DFT results

HSE run on zircon-type ZrSiO4, substitutional P on the Si site (PSi), charge 0, spin 1/2, about Cs symmetry, nucleus: O with 1 P at 1.52 Å and 2 Zr at 2.28 to 2.31 Å, 2.28 Å from the atom with the most spin (remark: this charge is never the stable one) finished: smallest-magnitude principal value of the ¹⁷O hyperfine tensor = 5.50 MHz, ¹⁷O principal hyperfine coupling constant (middle by magnitude) = 7.30 MHz, largest-magnitude principal value of the ¹⁷O hyperfine tensor = 8.19 MHz, core correction A1c to the ¹⁷O Fermi-contact hyperfine coupling = -0.01 MHz
HSE run on polar orthorhombic hafnia (space group #29), Mg–Sc defect pair (MgHf–ScHf), charge 0, spin 1/2, about C1 symmetry, nucleus: O with 2 Hf at 2.12 to 2.16 Å and 1 Mg at 2.43 Å, with the most spin (remark: a lower, rearranged state exists; the electron may be partly the host's own) finished: smallest-magnitude principal value of the ¹⁷O hyperfine tensor = 75.2 MHz, ¹⁷O principal hyperfine coupling constant (middle by magnitude) = 76.5 MHz, largest-magnitude principal value of the ¹⁷O hyperfine tensor = -286 MHz, core correction A1c to the ¹⁷O Fermi-contact hyperfine coupling = 103 MHz
HSE run on cubic Y2O3 (space group Ia-3), Ca on Y's site next to interstitial H, charge -1, spin 1/2, on the Y site with 6 O at a mean 2.28 Å, about C1 symmetry, nucleus: O with 4 Y at 2.26 to 2.31 Å and 1 H at 2.50 Å, 2.5 Å from the atom with the most spin (remark: this charge is never the stable one) finished: smallest-magnitude principal value of the ¹⁷O hyperfine tensor = -6.26 MHz, ¹⁷O principal hyperfine coupling constant (middle by magnitude) = -6.31 MHz, largest-magnitude principal value of the ¹⁷O hyperfine tensor = -32.3 MHz, core correction A1c to the ¹⁷O Fermi-contact hyperfine coupling = 7.21 MHz
HSE run on alpha-aluminum oxide, Ga–Si defect pair (GaAl–SiAl), charge 0, spin 1/2, about C3 symmetry, nucleus: O with 4 Al at 1.86 to 2.00 Å, 3.09 Å from the atom with the most spin, mean of 3 alike (remark: this charge is never the stable one) finished: smallest-magnitude principal value of the ¹⁷O hyperfine tensor = -6.87 MHz, ¹⁷O principal hyperfine coupling constant (middle by magnitude) = -6.90 MHz, largest-magnitude principal value of the ¹⁷O hyperfine tensor = -8.72 MHz, core correction A1c to the ¹⁷O Fermi-contact hyperfine coupling = 0.13 MHz
HSE run on hafnium orthosilicate (space group #141), F–N defect pair (FO–NO), charge +1, spin 1/2, about Cs symmetry, nucleus: O with 1 Si at 1.62 Å and 2 Hf at 2.12 to 2.27 Å, 2.85 Å from the atom with the most spin, mean of 2 alike finished: smallest-magnitude principal value of the ¹⁷O hyperfine tensor = 0.39 MHz, ¹⁷O principal hyperfine coupling constant (middle by magnitude) = 0.51 MHz, largest-magnitude principal value of the ¹⁷O hyperfine tensor = -6.78 MHz, core correction A1c to the ¹⁷O Fermi-contact hyperfine coupling = 1.71 MHz
HSE run on monoclinic zirconium dioxide, C–Sc defect pair (CO–ScZr), charge 0, spin 1/2, on the O site with 3 Zr at a mean 2.09 Å, about C1 symmetry, nucleus: O with 3 Zr at 2.01 to 2.11 Å, 2.82 Å from the atom with the most spin (remark: this charge is never the stable one) finished: smallest-magnitude principal value of the ¹⁷O hyperfine tensor = -4.54 MHz, ¹⁷O principal hyperfine coupling constant (middle by magnitude) = -4.70 MHz, largest-magnitude principal value of the ¹⁷O hyperfine tensor = -12.0 MHz, core correction A1c to the ¹⁷O Fermi-contact hyperfine coupling = 1.77 MHz
HSE run on MgO (space group Fm-3m), N on O's site next to Ti on Mg's site, charge 0, spin 1/2, about C4v symmetry, nucleus: O with 6 Mg at 2.09 to 2.10 Å, 4.71 Å from the atom with the most spin, mean of 8 alike finished: smallest-magnitude principal value of the ¹⁷O hyperfine tensor = -0.29 MHz, ¹⁷O principal hyperfine coupling constant (middle by magnitude) = -0.30 MHz, largest-magnitude principal value of the ¹⁷O hyperfine tensor = -0.79 MHz, core correction A1c to the ¹⁷O Fermi-contact hyperfine coupling = 0.04 MHz
HSE run on quartz-type germania, F–vacancy defect pair (FO–VGe), charge 0, spin 1/2, about C1 symmetry, nucleus: O with 1 O at 1.45 Å and 1 Ge at 1.81 Å, part of the defect, 2.86 Å from the atom with the most spin finished: smallest-magnitude principal value of the ¹⁷O hyperfine tensor = -3.96 MHz, ¹⁷O principal hyperfine coupling constant (middle by magnitude) = -4.01 MHz, largest-magnitude principal value of the ¹⁷O hyperfine tensor = -12.1 MHz, core correction A1c to the ¹⁷O Fermi-contact hyperfine coupling = 1.97 MHz
HSE run on ordered Hf0.5Zr0.5O2 (space group #7), Al–Ta defect pair (AlZr–TaHf), polar orthorhombic phase, Hf and Zr in alternate (001) planes, charge +1, spin 1/2, about C1 symmetry, nucleus: O with 1 Al at 1.98 Å, 1 Zr at 2.04 Å and 1 Hf at 2.15 Å, 2.43 Å from the atom with the most spin (remark: a lower, rearranged state exists) finished: smallest-magnitude principal value of the ¹⁷O hyperfine tensor = -3.81 MHz, ¹⁷O principal hyperfine coupling constant (middle by magnitude) = -4.26 MHz, largest-magnitude principal value of the ¹⁷O hyperfine tensor = -64.9 MHz, core correction A1c to the ¹⁷O Fermi-contact hyperfine coupling = 17.1 MHz
HSE run on A-lanthana, Si–O defect pair (Si_La–O_i), charge 0, spin 1/2, about C1 symmetry, nucleus: O with 1 Si at 1.66 Å and 3 La at 2.63 to 2.79 Å, 4.63 Å from the atom with the most spin (remark: this charge is never the stable one) finished: smallest-magnitude principal value of the ¹⁷O hyperfine tensor = 0.36 MHz, ¹⁷O principal hyperfine coupling constant (middle by magnitude) = 0.45 MHz, largest-magnitude principal value of the ¹⁷O hyperfine tensor = -9.09 MHz, core correction A1c to the ¹⁷O Fermi-contact hyperfine coupling = 2.58 MHz
HSE run on sinoite (disilicon dinitride oxide), P–P defect pair (PSi–PSi), charge -1, spin 1/2, about C1 symmetry, nucleus: O with 1 P at 1.62 Å and 1 Si at 1.64 Å, 1.62 Å from the atom with the most spin (remark: this charge is never the stable one) finished: smallest-magnitude principal value of the ¹⁷O hyperfine tensor = -0.14 MHz, ¹⁷O principal hyperfine coupling constant (middle by magnitude) = -2.52 MHz, largest-magnitude principal value of the ¹⁷O hyperfine tensor = -43.0 MHz, core correction A1c to the ¹⁷O Fermi-contact hyperfine coupling = 11.0 MHz
HSE run on low quartz (silicon dioxide), S–Sn defect pair (SO–SnSi), charge +3, spin 1/2, about C1 symmetry, nucleus: O with 1 S at 1.55 Å and 1 Si at 1.75 Å, 1.55 Å from the atom with the most spin finished: smallest-magnitude principal value of the ¹⁷O hyperfine tensor = 6.46 MHz, ¹⁷O principal hyperfine coupling constant (middle by magnitude) = 8.65 MHz, largest-magnitude principal value of the ¹⁷O hyperfine tensor = -69.6 MHz, core correction A1c to the ¹⁷O Fermi-contact hyperfine coupling = 21.0 MHz